| formula | symmetry | system | functional | result |
|---|---|---|---|---|
| CoAg3Cu2 | P4mm | - | DFT (PBE) | a 2.807 Å; lattice parameter c 11.23 Å; D_calc 9.562 g/cm^3; mean nearest-neighbour distance 2.632 Å; minimum first-shell distance around Co 2.492 Å; distance from cobalt to the furthest atom in its first coordination sphere 3.048 Å |
| Al3As2Sb | Imm2 | +1% uniaxial strain along [010] | DFT (PBEsol) | a 4.133 Å; cell parameter along the b axis 12.52 Å; lattice parameter c 5.805 Å; D_calc 3.900 g/cm^3; mean nearest-neighbour distance 2.497 Å; minimum first-shell distance around As 2.470 Å |